Relaxed structures from a DFT study of these cases:
- the reaction Ti* + F* + H2(g) → TiH* + HF(g) at a top Ti atom (originally bonded to 4 O and 2 F) on fluorinated anatase TiO2(101), with 10.3 F per nm²
- the reaction TiH* + 3 F* → Ti vacancy + TiHF3(g) at a top Ti atom (originally bonded to 4 O and 2 F) on fluorinated anatase TiO2(101), with 10.3 F per nm²
- the reaction Ti* + 4 F* → Ti vacancy + TiF4(g) at a top Ti atom (originally bonded to 4 O and 2 F) on fluorinated anatase TiO2(101), with 10.3 F per nm²
- the reaction Ti* + 4 F* + H2(g) → Ti vacancy + TiHF3(g) + HF(g) at a top Ti atom (originally bonded to 4 O and 2 F) on fluorinated anatase TiO2(101), with 10.3 F per nm²
- the reaction Ti* + F* + SiH4(g) → TiH* + SiH3F(g) at a top Ti atom (originally bonded to 4 O and 2 F) on fluorinated anatase TiO2(101), with 10.3 F per nm²
- the reaction Ti* + 4 F* + SiH4(g) → Ti vacancy + TiHF3(g) + SiH3F(g) at a top Ti atom (originally bonded to 4 O and 2 F) on fluorinated anatase TiO2(101), with 10.3 F per nm²
- a top Ti atom (originally bonded to 4 O and 2 F) carrying 1 H (the surface has 1 F fewer) on fluorinated anatase TiO2(101), with 10.3 F per nm²

They can include metastable forms and reference structures, such as a clean host or a free molecule. Learned potentials proposed many of the starting structures, and made any amorphous part.

A slab (23 F, 1 H, 84 O and 48 Ti atoms), relaxed in r2SCAN+rVV10 with the first 42 atoms held:
156
Lattice="11.3252 0 0 0 10.2475 0 0 0 35" pbc="T T F"
F 3.767 3.546 6.002
F 7.538 3.544 6.002
F 11.314 3.545 6
F 1.879 8.669 6.002
F 5.65 8.667 6.001
F 9.429 8.669 6.001
F 3.764 1.224 7.089
F 7.542 1.224 7.09
F 11.317 1.224 7.089
F 1.877 6.347 7.089
F 5.652 6.347 7.089
F 9.429 6.348 7.089
Ti 3.766 3.128 7.697
Ti 7.542 3.128 7.697
Ti 11.317 3.127 7.695
Ti 1.878 8.25 7.697
Ti 5.652 8.25 7.696
Ti 9.428 8.251 7.696
O 1.878 3.411 7.979
O 5.653 3.412 7.981
O 9.428 3.411 7.98
O 3.765 8.535 7.982
O 7.541 8.535 7.98
O 11.316 8.536 7.98
O 3.765 4.921 8.495
O 7.541 4.921 8.493
O 11.316 4.92 8.493
O 1.878 10.044 8.495
O 5.653 10.044 8.493
O 9.428 10.045 8.494
Ti 3.766 0.142 8.724
Ti 7.541 0.141 8.724
Ti 11.317 0.142 8.724
Ti 1.879 5.265 8.725
Ti 5.654 5.265 8.725
Ti 9.43 5.266 8.725
O 3.767 1.957 9.402
O 7.542 1.957 9.403
O 11.316 1.958 9.403
O 1.879 7.081 9.402
O 5.655 7.081 9.403
O 9.43 7.081 9.403
O 1.877 4.926 10.569
O 5.653 4.925 10.568
O 9.429 4.925 10.568
O 3.765 10.05 10.568
O 7.54 10.05 10.564
O 11.317 10.05 10.568
Ti 3.766 1.679 11.264
Ti 7.541 1.682 11.265
Ti 11.316 1.679 11.264
Ti 1.879 6.8 11.266
Ti 5.653 6.8 11.264
Ti 9.429 6.8 11.264
O 1.879 2.029 11.464
O 5.653 2.028 11.465
O 9.429 2.028 11.464
O 7.541 7.148 11.461
O 3.765 7.15 11.465
O 11.318 7.15 11.466
O 3.766 3.505 12.033
O 7.541 3.505 12.033
O 11.316 3.505 12.033
O 1.879 8.628 12.032
O 5.653 8.628 12.025
O 9.431 8.628 12.024
Ti 1.879 3.855 12.226
Ti 5.653 3.856 12.227
Ti 9.43 3.856 12.226
Ti 3.766 8.98 12.222
Ti 7.541 8.98 12.208
Ti 11.317 8.979 12.221
O 3.764 0.591 12.906
O 7.542 0.589 12.9
O 11.319 0.592 12.907
O 1.88 5.714 12.908
O 5.651 5.714 12.908
O 9.432 5.714 12.907
O 1.879 3.559 14.099
O 5.653 3.559 14.1
O 9.429 3.559 14.1
O 3.768 8.685 14.098
O 7.541 8.676 14.077
O 11.314 8.685 14.098
Ti 3.768 0.294 14.774
Ti 7.541 0.299 14.772
Ti 11.314 0.294 14.774
Ti 1.878 5.417 14.777
Ti 5.657 5.413 14.777
Ti 9.425 5.413 14.777
O 1.879 0.645 14.977
O 5.654 0.651 14.966
O 9.429 0.651 14.966
O 3.767 5.771 14.976
O 7.542 5.771 14.961
O 11.316 5.771 14.975
O 7.541 2.119 15.546
O 1.878 7.248 15.543
O 5.656 7.244 15.545
O 9.426 7.244 15.546
O 3.767 2.121 15.551
O 11.316 2.121 15.55
Ti 3.769 7.588 15.749
Ti 7.542 7.61 15.721
Ti 11.316 7.588 15.749
Ti 1.879 2.464 15.754
Ti 5.653 2.465 15.761
Ti 9.431 2.465 15.76
O 1.879 4.353 16.432
O 5.659 4.351 16.434
O 9.425 4.351 16.434
O 3.78 9.478 16.433
O 7.542 9.465 16.397
O 11.304 9.479 16.433
O 1.878 2.199 17.615
O 5.66 2.195 17.62
O 9.424 2.196 17.62
O 3.763 7.324 17.612
O 7.542 7.33 17.603
O 11.32 7.324 17.612
Ti 1.879 4.046 18.265
Ti 9.418 4.049 18.271
Ti 5.666 4.051 18.272
Ti 3.766 9.163 18.263
Ti 7.542 9.194 18.268
Ti 11.318 9.163 18.262
O 3.767 4.38 18.51
O 7.542 4.383 18.514
O 11.315 4.38 18.511
O 1.879 9.507 18.501
O 5.659 9.495 18.537
O 9.423 9.494 18.535
O 3.767 0.757 19.037
O 11.316 0.757 19.036
O 1.879 5.881 19.039
O 5.653 5.889 19.023
O 9.43 5.889 19.025
O 7.542 0.757 19.064
Ti 7.541 6.256 19.244
Ti 1.878 1.046 19.326
Ti 5.646 1.048 19.34
Ti 9.435 1.047 19.341
Ti 3.766 6.164 19.328
Ti 11.314 6.164 19.329
H 7.541 8.107 19.735
F 1.879 2.947 19.912
F 5.652 2.954 19.916
F 9.431 2.952 19.916
F 0 8.071 19.91
F 3.757 8.071 19.91
F 1.878 0.622 21.02
F 5.637 0.641 21.037
F 9.446 0.638 21.037
F 3.775 5.744 21.022
F 11.31 5.744 21.023
F 7.54 6.135 20.995

A slab (23 F, 1 H, 84 O and 48 Ti atoms), relaxed in r2SCAN+rVV10 with the first 42 atoms held:
156
Lattice="11.3252 0 0 0 10.2475 0 0 0 35" pbc="T T F"
F 3.767 3.546 6.002
F 7.538 3.544 6.002
F 11.314 3.545 6
F 1.879 8.669 6.002
F 5.65 8.667 6.001
F 9.429 8.669 6.001
F 3.764 1.224 7.089
F 7.542 1.224 7.09
F 11.317 1.224 7.089
F 1.877 6.347 7.089
F 5.652 6.347 7.089
F 9.429 6.348 7.089
Ti 3.766 3.128 7.697
Ti 7.542 3.128 7.697
Ti 11.317 3.127 7.695
Ti 1.878 8.25 7.697
Ti 5.652 8.25 7.696
Ti 9.428 8.251 7.696
O 1.878 3.411 7.979
O 5.653 3.412 7.981
O 9.428 3.411 7.98
O 3.765 8.535 7.982
O 7.541 8.535 7.98
O 11.316 8.536 7.98
O 3.765 4.921 8.495
O 7.541 4.921 8.493
O 11.316 4.92 8.493
O 1.878 10.044 8.495
O 5.653 10.044 8.493
O 9.428 10.045 8.494
Ti 3.766 0.142 8.724
Ti 7.541 0.141 8.724
Ti 11.317 0.142 8.724
Ti 1.879 5.265 8.725
Ti 5.654 5.265 8.725
Ti 9.43 5.266 8.725
O 3.767 1.957 9.402
O 7.542 1.957 9.403
O 11.316 1.958 9.403
O 1.879 7.081 9.402
O 5.655 7.081 9.403
O 9.43 7.081 9.403
O 1.878 4.925 10.569
O 5.654 4.925 10.569
O 9.428 4.925 10.569
O 7.541 10.05 10.565
O 11.316 10.05 10.567
O 3.766 10.05 10.567
Ti 3.767 1.679 11.263
Ti 7.541 1.683 11.266
Ti 11.316 1.678 11.264
Ti 1.879 6.8 11.265
Ti 5.654 6.801 11.265
Ti 9.427 6.801 11.265
O 1.879 2.028 11.463
O 5.653 2.029 11.463
O 9.43 2.03 11.464
O 3.766 7.149 11.465
O 7.541 7.149 11.464
O 11.317 7.149 11.466
O 3.766 3.505 12.033
O 7.541 3.505 12.036
O 11.316 3.505 12.033
O 1.879 8.628 12.028
O 5.654 8.628 12.027
O 9.429 8.628 12.027
Ti 1.879 3.854 12.224
Ti 5.653 3.857 12.225
Ti 9.431 3.857 12.225
Ti 3.766 8.979 12.22
Ti 7.541 8.986 12.212
Ti 11.317 8.977 12.22
O 3.765 0.59 12.904
O 7.542 0.594 12.899
O 11.318 0.59 12.905
O 1.88 5.714 12.909
O 5.653 5.714 12.909
O 9.43 5.713 12.909
O 1.879 3.556 14.096
O 5.652 3.559 14.101
O 9.431 3.559 14.101
O 3.765 8.682 14.094
O 7.541 8.69 14.085
O 11.317 8.682 14.094
Ti 3.766 0.29 14.771
Ti 7.541 0.302 14.777
Ti 11.316 0.289 14.771
Ti 1.878 5.412 14.776
Ti 5.655 5.412 14.779
Ti 9.426 5.412 14.779
O 1.879 0.645 14.967
O 5.652 0.65 14.964
O 9.431 0.651 14.964
O 3.767 5.763 14.978
O 7.542 5.769 14.97
O 11.316 5.763 14.978
O 3.766 2.118 15.547
O 7.541 2.122 15.548
O 11.317 2.119 15.547
O 1.878 7.24 15.545
O 5.653 7.247 15.531
O 9.429 7.246 15.531
Ti 3.768 7.583 15.748
Ti 7.542 7.606 15.72
Ti 11.316 7.583 15.748
Ti 1.879 2.459 15.751
Ti 5.651 2.462 15.754
Ti 9.433 2.462 15.753
O 1.879 4.344 16.43
O 5.662 4.349 16.443
O 9.421 4.349 16.442
O 3.762 9.471 16.427
O 7.542 9.494 16.415
O 11.321 9.471 16.427
O 1.879 2.188 17.613
O 5.647 2.184 17.615
O 9.437 2.184 17.615
O 3.779 7.314 17.61
O 11.304 7.314 17.61
O 7.542 7.351 17.578
Ti 1.879 4.029 18.26
Ti 5.641 4.017 18.273
Ti 9.443 4.015 18.272
Ti 3.765 9.159 18.258
Ti 7.542 9.177 18.264
Ti 11.318 9.159 18.258
O 7.542 4.329 18.54
O 3.761 4.367 18.507
O 11.321 4.367 18.507
O 1.879 9.496 18.503
O 5.651 9.507 18.494
O 9.432 9.507 18.493
O 3.763 0.745 19.047
O 11.32 0.745 19.046
O 7.542 0.759 19.045
O 1.879 5.875 19.024
O 5.65 5.848 19.062
O 9.434 5.849 19.063
Ti 7.542 6.145 19.205
Ti 1.878 1.034 19.336
Ti 5.648 1.028 19.339
Ti 9.433 1.028 19.339
Ti 3.763 6.159 19.331
Ti 11.319 6.159 19.332
F 1.879 2.936 19.912
F 5.625 2.925 19.923
F 9.458 2.924 19.923
F 3.767 8.063 19.907
F 7.542 8.085 19.869
F 11.317 8.063 19.907
H 7.542 5.944 20.874
F 1.879 0.609 21.029
F 5.656 0.59 21.028
F 9.428 0.588 21.028
F 0.019 5.737 21.024
F 3.74 5.737 21.024

A molecule (3 F, 1 H and 1 Ti atoms), relaxed in r2SCAN+rVV10:
5
pbc="F F F"
Ti 0.048 0.005 -0.015
H -1.551 -0.176 0.485
F 0.681 -1.613 -0.185
F -0.021 0.868 -1.531
F 0.842 0.915 1.246
